DFT results

SnF₂ (P4/nmm), on the lattice of PbF2 | hybrid DFT (HSE06) | mean nearest-neighbour distance: 2.554 Å | mean bond length between the Sn site and its 9 nearest neighbours: 2.639 Å
GeH₃F (P2₁/c) | HSE12s | calculated direct band gap: 7.287 eV
CoZn (Pmmn), on the lattice of PdZn | SCAN+rVV10 | near-Fermi-level density of states (DOS, window half-width ≈ 0.2 eV): 0.545 states/eV per atom | average electron speed at the Fermi level: 4.348 10⁵ m/s | spin polarisation in the vicinity of the Fermi level: -39.06 % | highest spin magnetic moment among all atomic sites: 1.646 μB
AlIrZrBe (F4̄3m) | hybrid DFT (HSE06) | mean atomic volume: 14.8 Å³/atom
ordered Na₀.₈Li₀.₂I (R3̄m) | DFT (r2SCAN) | mean atomic volume: 32.2 Å³/atom
SnCoCu₂S₄ (Fmm2), -1% uniaxial strain along [010] | MACE-MPA-0 (machine-learned potential) | strain energy Es: 0.416 meV atom⁻¹ | σ (uniaxial, tension positive): -0.672 GPa
AgK₃H₄ (Imm2) | DFT-PBEsol (remark: doubtful) | orientationally averaged effective hole mass (harmonic average): 1.368 m0
WC (P2₁3) | hybrid DFT (HSE06) | calculated energy gap: 0.00 eV [measured: WC (P-6m2): band gap = 0 eV (a metal, no gap)]